Task: estimate the HSE12s result for rhombohedral GaRu2Mn (space group No. 166) (-0.75% biaxial strain in the (10-10) plane).
Answer: computed E_gap 0.00 eV

Task: estimate the HISS result for 2H-ZnSe (-1.5% uniaxial strain along [1-100]).
Answer: computed E_gap 2.87 eV
Measurements on unstrained ZnSe (wurtzite, P63mc) find a band gap of 2.8 eV (300 K, direct).

Q: What does r²SCAN give for Ca2Y4Au4ZnAgIn6 (space group Imm2)?
A: The computed E_gap is 0.00 eV.

Task: estimate the GW (G0W0@r²SCAN) result for rhombohedral BiCd2SbO6 (space group No. 148) (on the lattice of Zn2BiSbO6).
Answer: computed E_gap 3.30 eV

Q: What does PBEsol give for rhombohedral Co7Mo6 (space group No. 166) (+1.6% uniaxial strain along [0001])?
A: The computed E_gap is 0.00 eV.

Task: estimate the HSE06 result for Fe3Co2Ni7 (space group C2) (-1% biaxial strain in the (001) plane).
Answer: computed E_gap 0.00 eV

Task: estimate the HSE06 result for PdCo3GeSi3 (space group R3).
Answer: computed E_gap 0.00 eV

Task: estimate the HSE06 result for monoclinic Al5Rh2Ti (space group No. 8) (on the lattice of TiNi2Al5).
Answer: computed E_gap 0.00 eV

Task: estimate the HSE06 result for Au2CdGeS4 (space group I-42m).
Answer: computed E_gap 0.62 eV

Q: What does HISS give for monoclinic Ni2RhIr5Zr8 (space group No. 8)?
A: The computed E_gap is 0.00 eV.

Task: estimate the PBEsol+SOC result for tetragonal CuUBa2O6 (space group No. 87).
Answer: computed E_gap 0.20 eV

Q: What does HSE06 give for trigonal Ga4NAsSb2 (space group No. 156)?
A: The computed E_gap is 0.00 eV.

Q: What does optB88-vdW give for monoclinic Mo3VS7Se (space group No. 8) (-1% uniaxial strain along [001])?
A: The computed E_gap is 0.00 eV.

Task: estimate the PBEsol+U result for cubic NiSr3O4 (space group No. 221) (on the lattice of Sr3PbO4).
Answer: computed E_gap 0.45 eV

Task: estimate the GW (G0W0@PBE) result for cubic ZnKF3.
Answer: computed E_gap 7.54 eV

Q: What does HSE06+D3 give for Sc2CI2 (space group P-3m1) (-1% biaxial strain in the (0001) plane)?
A: The computed E_gap is 0.56 eV.

Q: What does HSE06+D3(BJ) give for C18H8B2N4O4 (space group P-1) (at 2 GPa)?
A: The computed E_gap is 1.03 eV.

Task: estimate the HSE06 result for orthorhombic Sc3HfBe8 (space group No. 69).
Answer: computed E_gap 0.00 eV

Q: What does LAK give for ZnIn2SnN4 (space group Pm) (remark: doubtful: so small a gap may close between the k-points)?
A: The computed E_gap is 0.06 eV.

Task: estimate the HSE06 result for SrCu2O3 (space group Cmmm) (+1.5% uniaxial strain along [001]).
Answer: computed E_gap 0.00 eV

Q: What does BEEF-vdW give for cubic H8N2ClF (space group No. 216)?
A: The computed E_gap is 5.18 eV.

Task: estimate the r²SCAN0 result for orthorhombic CsO2Cl (space group No. 63) (+3% biaxial strain in the (100) plane, other dimensions held).
Answer: computed E_gap 5.32 eV

Q: What does HSE06 give for trigonal Mn2BaF6 (space group No. 162) (spins 120° spiral)?
A: The computed E_gap is 4.81 eV.

Q: What does MS-PBEl give for tetragonal Bi2Al3AgSe2 (space group No. 115) (at 2 GPa) (remark: doubtful: the gap is so narrow that the bands may be crossed or inverted)?
A: The computed E_gap is 0.10 eV.

Task: estimate the M06-SX result for β-MoSi2 (-0.8% biaxial strain in the (10-10) plane).
Answer: computed E_gap 0.73 eV

Q: What does HSE06 give for hexagonal PtKH3 (space group No. 194) (on the lattice of KPdH3)?
A: The computed E_gap is 0.00 eV.

Q: What does WC give for orthorhombic HgBa2As2 (space group No. 36) (remark: doubtful: the gap is so narrow that the bands may be crossed or inverted)?
A: The computed E_gap is 0.03 eV.

Task: estimate the AM05 result for orthorhombic Zn3MgSTe3 (space group No. 38) (-2% uniaxial strain along [100]).
Answer: computed E_gap 0.39 eV

Task: estimate the HSEsol+SOC result for Nb6FeBi2 (space group P-62m).
Answer: computed E_gap 0.00 eV

Q: What does LDA give for tetragonal GaPt6Mg (space group No. 123)?
A: The computed E_gap is 0.00 eV.

Task: estimate the HSEsol result for trigonal In2Pd4Mg3 (space group No. 164).
Answer: computed E_gap 0.00 eV

Task: estimate the HSE06 result for monoclinic Sn3ZrO8 (space group No. 8).
Answer: computed E_gap 3.72 eV